Computed values

Calculations on a surface Si atom (bonded to 2 Si and Ge, and to O of the adsorbate; 0.7 Å below the adsorbate-free surface's top heavy atom) beside intact adsorbed H2O2 on bare Si0.5Ge0.5(100), with buckled dimers (p(2×2)) (coverage 0.82 per nm²) with PBEsol ΔSCF on r²SCAN+rVV10 geometries (remark: one random arrangement of the alloy; at best metastable, as a reacted form is lower) yield a Si 2p3/2 core ionization energy (relative to the vacuum level of the surface with no adsorbate, calibrated using one experimental peak) of 105.02 eV and a Si 2p3/2 relative binding energy (substrate line set to zero) of 0.73 eV.

With PBEsol ΔSCF on r²SCAN+rVV10 geometries, we obtain for a Si atom (in C4H13N2Si; bonded to H and 2 N, and to N of the surface) of reacted SiH(NMe2)3 (split into C4H13N2Si (on Ga and N) and C2H6N (on Ga)) on bare GaN(10-10) (coverage 1.01 per nm²) (remark: its lab check passed, but had no case like this; other products may be lower) a Si 2p3/2 core ionization energy (relative to the vacuum level of the surface with no adsorbate, calibrated using one experimental peak) of 106.40 eV.

Calculations on a Si atom (bonded to N and 3 C; Si-N 1.75 Å, Si-C 1.86 to 1.88 Å) of intact adsorbed SiMe3(NHSiMe3) on pristine monoclinic HfO2(001) (adsorption density 0.95 nm⁻²) with PBEsol ΔSCF on r²SCAN+rVV10 geometries (remark: its lab check passed, but had no case like this; the surface is metastable, as it has a lower form; at best metastable, as a reacted form is lower; a bond of the surface opens) yield a Si 2p3/2 core ionization energy (relative to the vacuum level of the surface with no adsorbate, calibrated using one experimental peak) of 105.79 eV.

Calculations on a surface Si atom (bonded to Si and 4 Ti, and to W of the adsorbate; 0.1 Å below the adsorbate-free surface's top heavy atom) beside reacted WCl5 (split into Cl4W (on Si and Ti) and Cl (on Ti)) on clean (001) face of TiSi2 in the C54 structure (adsorption density 0.64 nm⁻²) with r²SCAN ΔSCF on r²SCAN+rVV10 geometries (remark: its lab check passed, but had no case like this; the thin slab distorts; the surface is metastable, as it has a lower form; other products may be lower) yield an EB(Si 2p3/2) (EF = 0, calibrated to one experimental line) of 99.26 eV, a Si 2p3/2 relative binding energy (substrate line set to zero) of 0.29 eV, an initial-state Si 2p3/2 chemical shift referenced to the substrate signal of 0.26 eV and a Si 2p3/2 XPS shift due to final-state effects, measured from the substrate's own peak of 0.03 eV.